Simulation summary

With transition-state theory on r2SCAN+rVV10 (no better than guessing on published processes), we obtain for the initial uptake of HfCl4 after the inhibitor pyridine (100 Pa; a full layer wherever it stays) on clean Cu(111) vs. amorphous Al2O3 with 7.2 OH/nm² (partial pressure of the precursor: 10 Pa) (remark: this method missed its lab check on sticking probabilities; first steps on ideal surfaces, not a film's selectivity; one patch of a glass that a learned potential made; the limits are for a further step that takes 1 s or no time; the slab has a lower form; this approach missed its lab check on selectivity; uptake on Al2O3 may be too high; uptake on Cu(111) is rough) a lower bound on the orders of magnitude by which uptake is faster on Cu(111) than on Al2O3 at 150 °C of -20.7, a lower bound on the orders of magnitude by which uptake is faster on Cu(111) than on Al2O3 at 250 °C of -19.8, a lower bound on the orders of magnitude by which uptake is faster on Cu(111) than on Al2O3 at 350 °C of -7.2, an upper bound on log10 of the uptake-rate ratio, Cu(111) to Al2O3, at 150 °C of -10.7, an upper bound on log10 of the uptake-rate ratio, Cu(111) to Al2O3, at 250 °C of -9.4 and an upper bound on log10 of the uptake-rate ratio, Cu(111) to Al2O3, at 350 °C of 0.0.